La2Mg4RuCu (space group Amm2, orthorhombic) | r2SCAN | real part ε_1 of the complex permittivity for 633 nm light: -5.0 | imaginary relative permittivity (2nk) at 633 nm: 19